formula	symmetry	case	method	remark	result
Fe4W2O9	Cc	-	r²SCAN+U	-	density 7.21 g/cm³; energy above competing phases 78 meV/atom
ZnAl2SiN4	Pmn21	-	DFT-r2SCAN	-	volume 10.3 Å³ per atom
WMo3S8	P63/mmc	-	HSE06+D3	-	computed least direct gap 1.95 eV; density 6.04 g/cm³; energy above competing phases 0 meV/atom
Ba4PdAs2	I-42d	temperature: 600, bands: hse06, carriers: electrons, doping: 19	AMSET without the carriers' screening of phonons (r²SCAN's bands fitted to HSE06's, with spin-orbit coupling)	-	mobility of electrons at 600 K by AMSET 16 cm²/(V s); mobility of electrons at 600 K by AMSET along the second-best axis 3 cm²/(V s); share of polar phonons in the pure crystal's scattering of electrons at 600 K 95 %; rate at which polar phonons scatter electrons in the pure crystal at 600 K 227.5 per ps; mobility with 10¹⁹ electrons per cm³ at 600 K by AMSET 15 cm²/(V s); conductivity with 10¹⁹ electrons per cm³ at 600 K by AMSET 24 S/cm
Na3Ba2SrTi3Ta3O18	P3m1	-	DFT-r2SCAN	-	electronic permittivity by r2SCAN 5.18
LiLuSiO4	Pnma	-	r²SCANh	-	volume 11.5 Å³ per atom
(11-26) CsLaCd2Te2S2 surface	R-3m	-	r²SCAN+rVV10	perhaps lowered by a distortion	surface energy 0.44 J/m²
Ni4Zn3Al	I4/mmm	-	DFT-r2SCAN	-	net moment 0.00 μB per atom
ordered Hg0.5Zn0.5Te	Pna21	-	DFT-r2SCAN	-	lattice thermal conductivity along a at 300 K by the Boltzmann equation in r2SCAN 0.84 W/(m K); lattice thermal conductivity along b at 300 K by the Boltzmann equation in r2SCAN 0.89 W/(m K); lattice thermal conductivity along c at 300 K by the Boltzmann equation in r2SCAN 1.04 W/(m K); free path beyond which half of the heat is carried at 300 K by the Boltzmann equation in r2SCAN 60.7 nm; mean lattice thermal conductivity with one isotope of each element at 300 K by the Boltzmann equation in r2SCAN 0.93 W/(m K); share of the heat-carrying phonons' scattering that is by four-phonon collisions at 300 K by the Boltzmann equation in r2SCAN 24.8 %
Pd2TiO6	C2/m	-	DFT-r2SCAN	-	shear modulus 54 GPa; Young's modulus 146 GPa
SrHg3Ti4O12	Im-3	-	DFT-r2SCAN	-	shear modulus 89 GPa; Young's modulus 233 GPa
(010) Ag4SbPS6 surface	Cm	-	DFT-r2SCAN	-	surface energy 0.18 J/m²